Simulation summary

Formula  System  Functional  Remark  Zn 2p binding-energy shift from the defect-free crystal in the initial-state approximation (average of 4 atoms 2.0 Å from the defect center) [eV]  Se 3d binding-energy shift from the defect-free crystal in the initial-state approximation (average of 11 atoms 3.9 Å from the defect center) [eV]
zinc-blende ZnSe  N<sub>Se</sub> center, charge state -1  DFT-r2SCAN  such values missed their lab check, which had only other elements  -0.76  -0.40